First-principles data

crystal & system & theory & remark & result \\
\hline
hydroxylated ($\bar{1}$11) surface of monoclinic ZrO$_2$, with 4.5 bridging OH groups per nm² & reaction SiMe2(NMe2)2 → SiMe2(NMe2)* + NMe2* (SiMe2(NMe2)2 = bis(dimethylamino)dimethylsilane), 1.33 nm² of surface per supercell & r2SCAN+rVV10 & - & d$_{TS}$(Si–O) of the bond formed in the reaction 1.82 Å; d$_{TS}$(N–Zr) of the bond formed in the reaction 2.44 Å; d$_{TS}$(Si–N) of the bond cleaved in the reaction 2.15 Å; lower bound on the saddle-point imaginary frequency 65 cm^-1 \\
half-OH, half-H terminated Si(100)-(2×1) surface (one of each per dimer, every OH on the same side of the row) & etch step (*Si)2(*SiH)Si(OH) + H2O(g) → (*Si)(*SiH)Si(OH)2 + *SiH (H2O breaking the Si-Si back bond), periodic surface cell, 1.18 nm² in area & r2SCAN+rVV10 & - & r(Si-O) at the TS, bond formed 1.83 Å; r(Si-H) at the TS, bond formed 2.01 Å; O-H separation at the saddle point (bond broken in the reaction) 1.06 Å; r‡(Si-Si), bond cleaved in the reaction 3.13 Å; lower bound on the imaginary frequency of the first-order saddle point 233 cm^-1 \\
amorphous SiO2 with 4.1 OH per nm² & etch step (*O)2Si(OH)2 + H3PO4(g) → (*O)Si(OH)2(OPO(OH)2) + *OH (H3PO4 breaking the Si-O back bond; once the site has reacted with 1 H2O), at the Si that starts bonded to O at 1.61, O at 1.63, O at 1.63 and O at 1.63 Å, whose 1.63 Å bond breaks, 1.45 nm² cell & r2SCAN+rVV10 & one patch of a glass that a learned potential made; one site of one small amorphous model; the surface is metastable, as it has a lower form & Si-O distance at the transition state (a bond that the reaction forms) 1.68 Å; O-H distance at the transition state (a bond that the reaction forms) 1.39 Å; scissile O–H bond length in the transition structure 1.08 Å; scissile Si–O bond length in the transition structure 2.02 Å \\
a-InGaZnO$_4$ with a surface OH coverage of 6.9 per nm² & reaction SiMe3(NMe2) → SiMe3* + NMe2* (SiMe3(NMe2) = (dimethylamino)trimethylsilane), 1.16 nm² of surface per supercell & r2SCAN+rVV10 & one patch of a glass that a learned potential made; the slab has a lower form & d$_{TS}$(Si–O) of the bond formed in the reaction 2.11 Å; d$_{TS}$(N–Ga) of the bond formed in the reaction 2.00 Å; d$_{TS}$(Si–N) of the bond cleaved in the reaction 1.93 Å; lower bound on the saddle-point imaginary frequency 58 cm^-1 \\
F/NH-terminated β-Si$_3$N$_4$(0001) (6.0 F/nm², 6.0 NH/nm²) & etch step (*N)2(*NH)SiF + H2O(g) → (*N)2SiF(OH)···*NH2 (H2O adding across the Si-N back bond (to *NH)), simulation box with 1.50 nm² in-plane area & r2SCAN+rVV10 & - & Si-O distance at the transition state (a bond that the reaction forms) 1.83 Å; N-H distance at the transition state (a bond that the reaction forms) 1.31 Å; scissile O–H bond length in the transition structure 1.17 Å; lower limit on the imaginary-mode frequency ν$_i$ at the saddle point 1074 cm^-1 \\
a-Al$_2$O$_3$ with a surface OH coverage of 7.2 per nm² & reaction C3H9Si* + H2O → C3H10OSi + H* at a full inhibitor layer of (dimethylamino)trimethylsilane (bound by SiMe3(NMe2) + H* → SiC3H9* + C2H7N; 2.7 per nm²), 1.11 nm² of surface per supercell & r2SCAN+rVV10 & one patch of a glass that a learned potential made; the slab has a lower form & d$_{TS}$(Si–O) of the bond formed in the reaction 2.13 Å; H-O distance at the transition state (a bond that the reaction forms, shorter of two) 0.99 Å; H-O distance at the transition state (a bond that the reaction forms, longer of two) 1.10 Å; shorter of the two scissile oxygen–hydrogen bond distances at the transition state 1.33 Å; oxygen–hydrogen distance in the transition state for the longer of the two such bonds broken in the reaction 1.85 Å; d$_{TS}$(Si–O) of the bond cleaved in the reaction 1.81 Å \\
Si$_{0.5}$Ge$_{0.5}$(100)-(2×1) with one H per dimer atom & etch step (*Ge)(*GeH)(*Si)SiH + H2O(g) + H2O(g) → (*Ge)(*GeH)(*Si)Si(OH) + H2(g) + H2O(g) (H2O replacing H, with a second H2O as the proton's relay), Si site, starting bonds (Å): H 1.49, Si 2.36, Ge 2.40, Ge 2.45, cell 1.22 nm² & r2SCAN+rVV10 & one random arrangement of the alloy & r(Si-O) at the TS, bond formed 1.76 Å; r(O-H) at the TS, bond formed 1.08 Å; H-H distance at the transition state (a bond that the reaction forms) 1.24 Å; r‡(O-H), shorter of two cleaved bonds 1.09 Å; O-H distance at the transition state, a bond that the reaction breaks, longer of two 1.39 Å; Si-H separation at the saddle point (bond broken in the reaction) 1.66 Å \\
amorphous HfO2 with 6.7 OH per nm² & reaction SiMe(NMe2)3 → SiMe(NMe2)2* + NMe2* (SiMe(NMe2)3 = tris(dimethylamino)(methyl)silane), 1.19 nm² cell & r2SCAN+rVV10 & one patch of a glass that a learned potential made & d$_{TS}$(Si–O) of the bond formed in the reaction 1.77 Å; d$_{TS}$(N–Hf) of the bond formed in the reaction 2.33 Å; d$_{TS}$(Si–N) of the bond cleaved in the reaction 2.37 Å; lower bound on the saddle-point imaginary frequency 89 cm^-1 \\
clean TiN(100) surface & reaction Si(nBu)(OH)3 → Si(nBu)(OH)2* + OH* (Si(nBu)(OH)3 = butyltrihydroxysilane), 1.16 nm² of surface per supercell & r2SCAN+rVV10 & - & d$_{TS}$(Si–O) of the bond cleaved in the reaction 2.31 Å; lower bound on the saddle-point imaginary frequency 223 cm^-1 \\